Task: estimate the PBE0-D3(BJ)//ωB97X-D3(BJ) result for gaseous Ru(iPrCp) (name: (isopropylcyclopentadienyl)ruthenium) (remark: not checked against measurements; a ground state's spin is unsure).
Answer: adiabatic electron affinity 0.54 eV and anion vertical detachment energy 0.51 eV

Q: What does B2GP-PLYP-D3(BJ)//ωB97X-D3(BJ) give for gaseous BH3(OMe2) (name: (dimethyl ether)trihydridoboron) (remark: not checked against measurements; the ion is at best metastable; a dipole-bound anion wouldn't show in this basis)?
A: The adiabatic electron affinity (the anion is in loosely held pieces) is -0.56 eV.

Q: What does B2GP-PLYP-D3(BJ)//ωB97X-D3(BJ) give for gaseous Fe(CO)2 (name: dicarbonyliron) (remark: not checked against measurements; the double hybrid and the other functionals disagree; spin-contaminated; a ground state's spin is unsure)?
A: The adiabatic electron affinity is 0.15 eV.

Task: estimate the B2GP-PLYP-D3(BJ)//ωB97X-D3(BJ) result for gaseous ZrCp(NH2)3 (name: triamido(cyclopentadienyl)zirconium) (remark: not checked against measurements; more diffuse functions might bind the anion more; the ion is at best metastable).
Answer: adiabatic electron affinity -0.47 eV and anion vertical detachment energy -0.02 eV